## methylated amorphous SiO2 with 2.8 Si-CH3/nm² and 1.4 OH/nm² (model of SiOCH), (diisopropylamino)silane adsorbed, 1.45 nm² cell
optB88-vdW//r2SCAN+rVV10 results
remark: not checked against measurements; one patch of a glass that a learned potential made; the slab may have a lower form
non-dissociative adsorption energy (negative if bound): -0.95 eV